Crystal & Symmetry & Functional & Remark & Energy of mixing from ZnGa2Se2S2 and ZnAl2Se2S2 in the P-42m structure [meV/atom] \\
\hline
ordered ZnAl0.5Ga1.5Se2S2 & P222 & HSE & doubtful: it includes the strain energy of another functional's geometry & -8.697 \\